First-principles data

| formula | case | method | remark | Bader charge of C (ground state) [e] |
|---|---|---|---|---|
| p(2×2) asymmetric-dimer reconstruction of clean Si(100) | C atom (bonded to H, O and 2 C) of intact adsorbed AlMe2(OiPr), adsorption density 0.85 nm⁻² | r2SCAN on r2SCAN+rVV10 geometries | at best metastable, as a reacted form is lower | 0.44 |